Computed values

binary-encounter-Bethe (BEB) theory on Hartree-Fock orbitals with an ωB97M-V threshold predicts that gaseous Mo(NCMe)2 (name: bis(acetonitrile)molybdenum) (remark: not checked against measurements) has a total electron impact ionisation cross-section at 50 eV of 16.3 Å², a total electron impact ionisation cross-section at 70 eV of 17.3 Å², a total electron impact ionisation cross-section at 100 eV of 17.0 Å² and a total electron impact ionisation cross-section at 200 eV of 13.7 Å².

binary-encounter-Bethe (BEB) theory on G0W0 levels//ωB97X-D3(BJ) gives gaseous SiMe2(NC4H8) (name: dimethyl(pyrrolidino)silicon) (remark: not checked against measurements) a total electron impact ionisation cross-section at 50 eV of 22.9 Å², a total electron impact ionisation cross-section at 70 eV of 23.9 Å², a total electron impact ionisation cross-section at 100 eV of 22.9 Å², a total electron impact ionisation cross-section at 200 eV of 17.8 Å², a total electron impact ionisation cross-section at 500 eV of 10.3 Å² and a total electron impact ionisation cross-section at 1000 eV of 6.17 Å².

binary-encounter-Bethe (BEB) theory on Hartree-Fock orbitals with an ωB97M-V threshold gives gaseous MnCp(CO)(PH3) (name: carbonyl(cyclopentadienyl)(phosphine)manganese) (remark: not checked against measurements; a ground state's spin is unsure) a total electron impact ionisation cross-section at 50 eV of 19.5 Å², a total electron impact ionisation cross-section at 70 eV of 20.9 Å², a total electron impact ionisation cross-section at 100 eV of 20.7 Å², a total electron impact ionisation cross-section at 200 eV of 16.9 Å², a total electron impact ionisation cross-section at 500 eV of 10.2 Å² and a total electron impact ionisation cross-section at 1000 eV of 6.27 Å².

binary-encounter-Bethe (BEB) theory on G0W0 levels//ωB97X-D3(BJ) predicts that gaseous Zn(SiH3) (name: (silyl)zinc) (remark: not checked against measurements) has a total electron impact ionisation cross-section at 50 eV of 8.59 Å², a total electron impact ionisation cross-section at 70 eV of 8.61 Å², a total electron impact ionisation cross-section at 100 eV of 8.09 Å², a total electron impact ionisation cross-section at 200 eV of 6.37 Å², a total electron impact ionisation cross-section at 500 eV of 3.93 Å² and a total electron impact ionisation cross-section at 1000 eV of 2.49 Å².

binary-encounter-Bethe (BEB) theory on G0W0 levels//ωB97X-D3(BJ) gives gaseous AlMe (name: methylaluminium) (remark: not checked against measurements) a total electron impact ionisation cross-section at 50 eV of 7.44 Å², a total electron impact ionisation cross-section at 70 eV of 7.30 Å², a total electron impact ionisation cross-section at 100 eV of 6.68 Å², a total electron impact ionisation cross-section at 200 eV of 4.87 Å², a total electron impact ionisation cross-section at 500 eV of 2.68 Å² and a total electron impact ionisation cross-section at 1000 eV of 1.58 Å².

binary-encounter-Bethe (BEB) theory on G0W0 levels//ωB97X-D3(BJ) gives gaseous Si(NMe2)2(OH) (name: bis(dimethylamido)(hydroxo)silicon) (remark: not checked against measurements) a total electron impact ionisation cross-section at 50 eV of 21.4 Å², a total electron impact ionisation cross-section at 70 eV of 22.6 Å², a total electron impact ionisation cross-section at 100 eV of 22.0 Å², a total electron impact ionisation cross-section at 200 eV of 17.5 Å², a total electron impact ionisation cross-section at 500 eV of 10.2 Å² and a total electron impact ionisation cross-section at 1000 eV of 6.19 Å².

binary-encounter-Bethe (BEB) theory on G0W0 levels//ωB97X-D3(BJ) predicts that gaseous AlMe(tBu) (name: (tert-butyl)(methyl)aluminium) (remark: not checked against measurements) has a total electron impact ionisation cross-section at 50 eV of 18.7 Å², a total electron impact ionisation cross-section at 70 eV of 19.2 Å², a total electron impact ionisation cross-section at 100 eV of 18.2 Å², a total electron impact ionisation cross-section at 200 eV of 13.9 Å², a total electron impact ionisation cross-section at 500 eV of 7.94 Å² and a total electron impact ionisation cross-section at 1000 eV of 4.76 Å².

binary-encounter-Bethe (BEB) theory on Hartree-Fock orbitals with an ωB97M-V threshold gives gaseous CoCp(PF3) (name: (cyclopentadienyl)(trifluorophosphine)cobalt) (remark: not checked against measurements) a total electron impact ionisation cross-section at 50 eV of 16.1 Å², a total electron impact ionisation cross-section at 70 eV of 17.9 Å², a total electron impact ionisation cross-section at 100 eV of 18.2 Å², a total electron impact ionisation cross-section at 200 eV of 15.6 Å², a total electron impact ionisation cross-section at 500 eV of 9.88 Å² and a total electron impact ionisation cross-section at 1000 eV of 6.20 Å².

binary-encounter-Bethe (BEB) theory on Hartree-Fock orbitals with an ωB97M-V threshold predicts that gaseous LaH(tBu)2 (name: bis(tert-butyl)hydridolanthanum) (remark: not checked against measurements) has a total electron impact ionisation cross-section at 50 eV of 27.2 Å², a total electron impact ionisation cross-section at 70 eV of 28.4 Å², a total electron impact ionisation cross-section at 100 eV of 27.3 Å², a total electron impact ionisation cross-section at 200 eV of 21.2 Å², a total electron impact ionisation cross-section at 500 eV of 12.2 Å² and a total electron impact ionisation cross-section at 1000 eV of 7.36 Å².

binary-encounter-Bethe (BEB) theory on G0W0 levels//ωB97X-D3(BJ) gives gaseous Rh(EtCp)(C2H4)2 (name: (ethylcyclopentadienyl)bis(ethylene)rhodium) (remark: not checked against measurements) a total electron impact ionisation cross-section at 50 eV of 36.2 Å², a total electron impact ionisation cross-section at 70 eV of 37.8 Å², a total electron impact ionisation cross-section at 100 eV of 36.4 Å², a total electron impact ionisation cross-section at 200 eV of 28.7 Å², a total electron impact ionisation cross-section at 500 eV of 16.8 Å² and a total electron impact ionisation cross-section at 1000 eV of 10.1 Å².

binary-encounter-Bethe (BEB) theory on G0W0 levels//ωB97X-D3(BJ) predicts that gaseous ZrCpMe2 (name: (cyclopentadienyl)dimethylzirconium) (remark: not checked against measurements) has a total electron impact ionisation cross-section at 50 eV of 24.2 Å², a total electron impact ionisation cross-section at 70 eV of 25.0 Å², a total electron impact ionisation cross-section at 100 eV of 23.9 Å², a total electron impact ionisation cross-section at 200 eV of 18.5 Å², a total electron impact ionisation cross-section at 500 eV of 10.7 Å² and a total electron impact ionisation cross-section at 1000 eV of 6.41 Å².